According to r2SCAN+rVV10, the tetragonal P42/nmc phase of ZrO2 with 12.5% of its cations replaced by Al, one adjacent cation plane after another along the c axis of the polar phase, and 3.12% of its O atoms removed for charge neutrality (stress-free, Zr28Al4O62 cell) has an average effective coordination number of Al of 4.1, a mean bond length of aluminum atoms of 1.807 Å, an average effective coordination number of Zr of 6.6, a mean bond length of zirconium atoms of 2.147 Å, an average effective coordination number of O of 3.0 and a mean bond length of oxygen atoms of 2.082 Å.